Computed values

crystal; space group; theory; calculated band gap [eV]
hexagonal MoRu9; P-6m2, #187; revPBE; 0.00